First-principles data

## HfCrP (space group P-62m)
HSE03 results
volume: 14.1 Å³/atom

## LaPtGe2 (space group Cmcm)
r2SCAN results
volume: 21.2 Å³/atom

## CdAl4SbAs3Se (space group Pm)
r2SCAN results
volume: 25.1 Å³/atom

## TiAg2Cu3Al4 (space group Cm)
r²SCAN+D3(BJ)-ATM results
volume: 15.0 Å³/atom